{"compound": "Ca2NpMoO6", "space_group": "P21/c", "method": "r2SCAN+U", "mean Bader basin volume (Ca) [Å³]": 11.8, "mean Bader basin volume (Np) [Å³]": 14.9, "mean Bader basin volume (Mo) [Å³]": 12.3, "mean Bader basin volume (O) [Å³]": 13.6}
{"compound": "NbRuGe", "space_group": "Ima2", "method": "DFT-r2SCAN", "mean Bader basin volume (Nb) [Å³]": 13.8, "mean Bader basin volume (Ru) [Å³]": 16.8, "mean Bader basin volume (Ge) [Å³]": 15.4}
{"compound": "SrNiAuGa2", "space_group": "P4/nmm", "method": "DFT-r2SCAN", "mean Bader basin volume (Sr) [Å³]": 18.2, "mean Bader basin volume (Ni) [Å³]": 17.1, "mean Bader basin volume (Au) [Å³]": 28.0, "mean Bader basin volume (Ga) [Å³]": 17.3}
{"compound": "HfCuBi", "space_group": "I4/mmm", "method": "r2SCAN+rVV10", "mean Bader basin volume (Hf) [Å³]": 16.5, "mean Bader basin volume (Cu) [Å³]": 15.1, "mean Bader basin volume (Bi) [Å³]": 35.0}
{"compound": "Mg2Ru5GeB2", "space_group": "P4/mbm", "method": "DFT-r2SCAN", "mean Bader basin volume (Mg) [Å³]": 5.2, "mean Bader basin volume (Ru) [Å³]": 17.6, "mean Bader basin volume (Ge) [Å³]": 12.8, "mean Bader basin volume (B) [Å³]": 7.9}
{"compound": "HgC2NH8Br3", "space_group": "P21/m", "method": "r2SCAN+rVV10", "mean Bader basin volume (N) [Å³]": 12.7, "mean Bader basin volume (H) [Å³]": 5.4, "mean Bader basin volume (Hg) [Å³]": 24.5, "mean Bader basin volume (C) [Å³]": 9.1, "mean Bader basin volume (Br) [Å³]": 38.2}
{"compound": "C16H24CoN6O12", "space_group": "P-1", "method": "r2SCAN+rVV10", "mean Bader basin volume (N) [Å³]": 12.3, "mean Bader basin volume (H) [Å³]": 4.8, "mean Bader basin volume (Co) [Å³]": 9.4, "mean Bader basin volume (C) [Å³]": 7.4, "mean Bader basin volume (O) [Å³]": 16.6}
{"compound": "CaNiIn5", "space_group": "P4/mmm", "method": "DFT-r2SCAN", "mean Bader basin volume (Ca) [Å³]": 13.9, "mean Bader basin volume (Ni) [Å³]": 16.5, "mean Bader basin volume (In) [Å³]": 25.7}
{"compound": "ZrZn2Al5", "space_group": "I4/mmm", "method": "DFT-r2SCAN", "mean Bader basin volume (Zr) [Å³]": 16.4, "mean Bader basin volume (Zn) [Å³]": 17.3, "mean Bader basin volume (Al) [Å³]": 16.0}
{"compound": "Sc4Ni7Ge6", "space_group": "Im-3m", "method": "DFT-r2SCAN", "mean Bader basin volume (Sc) [Å³]": 10.4, "mean Bader basin volume (Ni) [Å³]": 13.8, "mean Bader basin volume (Ge) [Å³]": 17.6}
{"compound": "FeB-type thorium monosilicide", "method": "DFT-r2SCAN", "mean Bader basin volume (Th) [Å³]": 25.4, "mean Bader basin volume (Si) [Å³]": 23.3}
{"compound": "LaCuGa", "space_group": "P-6m2", "method": "DFT-r2SCAN", "mean Bader basin volume (La) [Å³]": 22.9, "mean Bader basin volume (Cu) [Å³]": 20.1, "mean Bader basin volume (Ga) [Å³]": 23.3}